calcite-type MgCO<sub>3</sub> by PBE+D3(BJ) (remark: doubtful: it includes the strain energy of another functional's geometry) => enthalpy of formation -2.01 eV per atom [lab value: formation enthalpy -1095.8 kJ/mol (298 K)]
vacancy-ordered double perovskite Rb<sub>2</sub>SnCl<sub>6</sub> by PBE (remark: doubtful: it includes the strain energy of another functional's geometry) => enthalpy of formation -1.52 eV per atom [lab value: formation enthalpy -1529 kJ/mol (single crystal, 298 K)]
CaGaSiH (P3m1, No. 156) by LDA => enthalpy of formation -0.49 eV per atom
TaWCu<sub>2</sub> (Fm-3m, No. 225) by r²SCAN => enthalpy of formation 0.43 eV per atom
KLaTe<sub>2</sub> (R-3m, No. 166) by PBEsol => enthalpy of formation -1.45 eV per atom
ordered Sc<sub>0.5</sub>Al<sub>0.5</sub>N (R3m, No. 160) by PET-OMAD-S (machine-learned potential) => enthalpy of formation -1.50 eV per atom
GaBP<sub>2</sub> (P-4m2, No. 115) by LDA => enthalpy of formation -0.19 eV per atom
AgCuSn<sub>3</sub> (P3m1, No. 156) by SevenNet-l3i5 (machine-learned potential) => enthalpy of formation 0.08 eV per atom